| compound | case | method | remark | result |
|---|---|---|---|---|
| a free-standing (110) film of 8 cation layers cut from monoclinic (P21/c) ZrO2 | with 1 × (O replaced by 2 F) on each face per 39 Å² cell | r²SCAN+rVV10 | not checked against measurements | mean cation Bader charge in cation layer 1 (counted from the surface, mean of both faces) 2.67 e; mean cation Bader charge in cation layer 2 (counted from the surface, mean of both faces) 2.68 e; mean cation Bader charge in cation layer 3 (counted from the surface, mean of both faces) 2.67 e; mean cation Bader charge in cation layer 4 (counted from the surface, mean of both faces) 2.67 e |
| slab model of the orthorhombic Pca21 Hf0.5Zr0.5O2 (111) surface (free-standing, 5 cation layers) | P along c, Hf and Zr ordered on alternate planes, adsorption of 1 × (Cl⁻ on the positive side, H⁺ on the negative side) per 45 Å² | r²SCAN+rVV10 | not checked against measurements | mean cation Bader charge in cation layer 1 (counted from the polarization's positive face) 2.64 e; mean cation Bader charge in cation layer 2 (counted from the polarization's positive face) 2.67 e; mean cation Bader charge in cation layer 3 (counted from the polarization's positive face) 2.67 e; mean cation Bader charge in cation layer 4 (counted from the polarization's positive face) 2.68 e; mean cation Bader charge in cation layer 5 (counted from the polarization's positive face) 2.65 e |
| slab model of the orthorhombic Pca21 HfO2 (110) surface (free-standing, 8 cation layers) | polar c direction, ε_∥ = +3% (biaxial), both faces bare | r²SCAN+rVV10 | not checked against measurements | mean cation Bader charge in cation layer 1 (counted from the surface, mean of both faces) 2.58 e; mean cation Bader charge in cation layer 2 (counted from the surface, mean of both faces) 2.66 e; mean cation Bader charge in cation layer 3 (counted from the surface, mean of both faces) 2.66 e; mean cation Bader charge in cation layer 4 (counted from the surface, mean of both faces) 2.67 e |